First-principles data

DFT-HSE06 run on SrGa2Ge2As2 (R-3m) finished: calculated least direct gap = 0.35 eV
DFT-HSE06 run on BaAgSb (P63/mmc) finished: calculated least direct gap = 1.03 eV
DFT-HSE06 run on Rb2PdBi2 (Cmcm) finished: calculated least direct gap = 1.05 eV
DFT-r2SCAN run on Cs5SiBiAs2 (P21/m) finished: calculated least direct gap = 0.68 eV
DFT-r2SCAN run on KZnGa3P4 (R3m) finished: calculated least direct gap = 0.70 eV
DFT-HSE06 run on Cs3RbPb2Si2 (P-42c) finished: calculated least direct gap = 1.26 eV, calculated band gap with spin-orbit coupling = 1.08 eV, energy above competing phases = 20 meV/atom
DFT-HSE06 run on WO3 (I23) finished: calculated least direct gap = 2.96 eV; vs experiment: WO3 (P21/c): smallest direct gap = 3.5 eV (direct optical gap, photoelectrochemical)
DFT-HSE06 run on MgAl2Ti3O10 (Amm2) finished: calculated least direct gap = 4.58 eV, density = 3.71 g/cm³, energy above competing phases = 22 meV/atom
DFT-HSE06 run on LiNdO2 (P21/c) (remark: 4f levels left out) finished: calculated least direct gap = 5.33 eV
r2SCANh run on InGa2Ta3N8 (R-3m) finished: calculated least direct gap = 0.82 eV, density = 9.09 g/cm³, energy above competing phases = 180 meV/atom
HSE06+D3 run on HfSeS2 (P21/m) finished: calculated least direct gap = 1.17 eV, density = 6.43 g/cm³, energy above competing phases = 57 meV/atom
DFT-HSE06 run on Bi2SnS4 (R-3m) finished: calculated least direct gap = 1.18 eV